Simulation summary

diffusion of the interstitial H along the coincidence interface of Si-terminated NiSi2(111) with O-terminated α-quartz SiO2(0001), matched at 7:4 surface cells, rotated by 19.1°, SiO2 strained by 2.4% and 2.4% by DFT-r2SCAN (remark: this method missed its lab check; an idealized interface; may depend on the cell's width; some host atoms leave their sites in the lowest form) -> E_seg relative to the same defect in bulk NiSi₂ (negative = bound) -2.07 eV
the reaction RuF5* → RuF4* + F* on Al-terminated RuAl(100) precovered with 11.2 F per nm², 1.07 nm² cell by harmonic transition-state theory on RPBE//rev-vdW-DF2 (remark: the surface itself rearranges; the layer rearranges into a higher form than its reference, and a lower one may exist; any barrier to entering the layer is left out) -> log10 of the reactive uptake coefficient at 300 °C, excluding site blocking by the layer 0.0
TiSi₂O₆ glass, one Xe atom by r2SCAN on r2SCAN+rVV10 geometries (remark: not checked against measurements; a learned potential made the glass; in some cells counted from a lower form of the glass) -> median migration energy Em of 5 model cells (deepest site to the peak of the lowest-barrier path across the glass) 2.95 eV
amorphous In-Ga-O with In:Ga = 1:2, Ga atom (bonded to 4 O; 3.85 Å from the defect) at an O vacancy holding one H (charge +1; as H on metal; the missing O was bonded to 3 In and 1 Ga; nearest metals Ga at 1.9 Å, In at 2.1 Å, In at 2.3 Å, In at 2.7 Å and In at 3.6 Å) by LAK on r2SCAN geometries (remark: such values missed their lab check; a learned potential made the glass; the sign means little, as η is near 1) -> ⁷¹Ga quadrupole coupling C_Q (eQV_zz/h) -14.4 MHz